DFT results

HF2⁻-induced splitting of GaCl2(H2O)-OGa(OH)2(H2O) (Ga2O3 model cluster) at its Ga–O bond under aqueous conditions (plus 3 explicit H2O, etchant conc. 1 M, route beginning with attachment of the incoming group to the metal) was studied in ωB97M-V/C-PCM//B3LYP-D4 (remark: this method missed its lab check; the change with temperature is unreliable; another path, with a much lower barrier, may be taken instead; the metal has fewer neighbors than in many solids, so may react far more easily than its film; the metal may hold too few waters; ωB97M-V's barriers on metals are below measured ones; forms with a further bridge, which can be much lower, were left out), where its log10 of the Eyring rate per bond in s⁻¹ (80 °C, 1 mol/L of etchant) equals 6.4. Ga–O bond cleavage in the gallium silicate cluster model [Ga(OH)3–OSi(OH)3]⁻ by aqueous H3PO4 (plus 3 explicit H2O, etchant conc. 1 M, route beginning with attachment of the incoming group to the metal) was studied in PBE0-D3(BJ)/SMD//B3LYP-D4 (remark: this method missed its lab check; the change with temperature is unreliable; the metal has fewer neighbors than in many solids, so may react far more easily than its film; the metal may hold too few waters; ωB97M-V's barriers on metals are below measured ones; forms with a further bridge, which can be much lower, were left out), where its log10 of the Eyring rate per bond in s⁻¹ (80 °C, 1 mol/L of etchant) equals 7.0 and its log10 of the Eyring rate per bond in s⁻¹ (160 °C, 1 mol/L of etchant) equals 8.1.